Compound & Symmetry & Functional & Result \\
\hline
ZrPbN$_2$ & #166 & HSE06 hybrid DFT & calculated direct band gap 1.762 eV \\
MgRaSbH & #156 & HSE06 hybrid DFT & calculated direct band gap 2.659 eV; harmonic average of the effective mass of holes over crystal directions 0.429 mₑ \\